Calculated properties

With r²SCAN, we obtain for a Zn atom (neighbours O at 1.99, 1.99 and 2.03 Å; H at 1.76 Å; nearest metal Ga at 2.89 Å; 1.76 Å from the defect) at an O vacancy holding one H (charge +1; as H on metal; the missing O was bonded to 3 In and 1 Zn; nearest metals In at 1.8 Å, In at 2.5 Å, In at 2.8 Å, In at 2.9 Å and Zn at 3.0 Å) in a-InGaZnO$_{4}$ (low density, 5.53 g/cc) (remark: such values missed their lab check; a learned potential made the glass) a ⁶⁷Zn C_Q of 26.5 MHz and an electric field gradient asymmetry parameter of 0.51.